Within GGA-PBEsol, B_C in orthorhombic W2C (1 out of 8) is found to have a substitution energy E_sub of -0.2 eV.
Sb_Ge in Si3C2Ge (P3m1) (1 out of 4) was studied in GGA-PBEsol (remark: doubtful), where its substitution energy E_sub equals 1.5 eV.
Within GGA-PBEsol, Si_As (next to 3 Hf and 6 Ru) in Ru3Hf3As2P (P3) (1 out of 6) is found to have a substitution energy E_sub of -0.9 eV.
Br_Se (site 1 of 2) in Mg2SSe (R3m) (1 out of 8) was studied in PET-OMAD-S+D3(BJ) (machine-learned potential), where its substitution energy E_sub equals 0.2 eV.
Ag_Ca in calcium magnesium fluoride CaMgF4 (P4/mmm) (1 out of 4) was studied in r²SCAN, where its substitution energy E_sub equals 9.4 eV.
Within r²SCAN, Zn substituting for In in InNa3O2 (Pmmm) (1 in 4) is found to have a substitution energy E_sub of -0.7 eV.
Within PET-OMat-S+D3(BJ) (machine-learned potential), Pb_La in gold lanthanum oxide AuLaO2 (P6_3/mmc) (1 out of 8) is found to have a substitution energy E_sub of 6.7 eV.
Within SevenNet-0 (machine-learned potential), P_Ge (next to 3 Ge and 1 Si) in Ge2Si3 (C2/m) (1 out of 12) is found to have a substitution energy E_sub of -0.1 eV.
Sb_Sn (site 2 of 2) in Sn3GeO8 (Immm) (1 out of 6) was studied in GGA-PBE, where its substitution energy E_sub equals 1.1 eV.
Bi_Sn in tantalum tin selenide TaSn2Se6 (P-3m1) (1 out of 8) was studied in PET-MAD-S 1.6 (machine-learned potential) (remark: doubtful: it includes the strain energy of another functional's geometry), where its substitution energy E_sub equals 1.0 eV.
Si_Al in AlB2N3 (I-4m2) (1 out of 5) was studied in SCAN (remark: doubtful: it includes the strain energy of another functional's geometry), where its substitution energy E_sub equals 2.9 eV.
Br_Te (next to 3 Sb) in InSbSTe2 (R3m) (1 out of 14) was studied in SevenNet-l3i5 (machine-learned potential) (remark: doubtful: it includes the strain energy of another functional's geometry), where its substitution energy E_sub equals -1.3 eV.
Within GGA-PBEsol, N_O (next to 2 Ir and 1 Ru) in ruthenium iridium oxide RuIrO4 (Cmmm) (biaxial ε_∥ = -1.5% on (100) ≡ {110}_tet, doping level 1/16) is found to have a substitution energy E_sub of 2.0 eV.
Sn_Sc (next to 2 Se and 4 Te) in Ge2Sc2SeTe4 (Cm) (1 out of 8) was studied in GGA-PBEsol, where its substitution energy E_sub equals 2.8 eV.
Within PET-OMat-S+D3(BJ) (machine-learned potential), Te substituting for Se (site 2 of 5) in Hf2Sn2S3Se5 (Pm) (1 in 10) is found to have a substitution energy E_sub of 0.6 eV.
Within GGA-PBE, Si_N in Al2Ga2NP3 (C2) (1 out of 4) is found to have a substitution energy E_sub of 2.7 eV.
Al_Ga in intermetallic Fe3Ga (P4/mmm) (doped at 1 in 8, biaxially strained by -0.75% in the (001) plane) was studied in MACE-MPA-0 (machine-learned potential), where its substitution energy E_sub equals -0.3 eV.
Ta_W in 2H-WS2 (P6_3/mmc) (1 out of 8) was studied in PBE+D3(BJ), where its substitution energy E_sub equals -0.6 eV.
Within vdW-DF-cx, Au_Mg (3-fold site) in Mg2AsI (P3m1) (-0.75% biaxial strain in the (0001) plane (indexed on the ordered cell), 1 in 18) (remark: doubtful: it includes the strain energy of another functional's geometry) is found to have a substitution energy E_sub of 1.7 eV.
Se_P (next to 1 Al and 3 Ga) in Ga4InAlP4As2 (Cm) (1 out of 12) was studied in MACE-MPA-0+D3(BJ) (machine-learned potential), where its substitution energy E_sub equals -0.1 eV.
Within GGA-PBEsol, Mg substituting for Al (site 2 of 5) in GaAl5Sb6 (Pm) (1 in 10) is found to have a substitution energy E_sub of 0.4 eV.
Within MACE-MPA-0 (machine-learned potential), In_Al (site 3 of 5) in intermetallic WMoAl10 (P312) (1 out of 30) is found to have a substitution energy E_sub of 1.1 eV.
Sb substituting for Ge in HfGeO4 (I41/a) (1 in 4) was studied in MACE-MPA-0+D3(BJ) (machine-learned potential), where its substitution energy E_sub equals 1.7 eV.
Within GGA-PBEsol, Sn_Nb in tantalum niobium carbide TaNbC2 (Pmma) (1 out of 8) is found to have a substitution energy E_sub of 5.6 eV.
Se_Sb in strontium zinc antimonide SrZn2Sb2 (P-3m1) (1 out of 12) was studied in GGA-PBEsol, where its substitution energy E_sub equals -0.6 eV.
Within r²SCAN, Ga substituting for Sn (site 3 of 4) in SnSi2 (Cm) (1 in 12) is found to have a substitution energy E_sub of -0.2 eV.
As_C in Si2GeC (P6_3mc) (1 out of 8) was studied in PET-MAD-S 1.6 (machine-learned potential), where its substitution energy E_sub equals -0.3 eV.
La_Sr in SrC2-I (1 out of 8) was studied in SevenNet-0+D3(BJ) (machine-learned potential), where its substitution energy E_sub equals -0.5 eV.
Within GGA-PBEsol, Cd_Al in aluminum indium nitride AlIn3N4 (P-43m) (1 out of 4) is found to have a substitution energy E_sub of 4.9 eV.
Within LDA, Al_Si in Si-I (1 out of 32) (remark: doubtful: it includes the strain energy of another functional's geometry) is found to have a substitution energy E_sub of 0.9 eV.
Within PET-OMat-S (machine-learned potential), Al_Sn (next to 4 Ge) in SnSiGe2 (P3m1) (1 out of 8) is found to have a substitution energy E_sub of -0.1 eV.
Within r²SCAN, Ta substituting for Hf (next to 6 C) in Hf4C3N (Pm-3m) (1 in 16) (remark: doubtful) is found to have a substitution energy E_sub of 0.7 eV.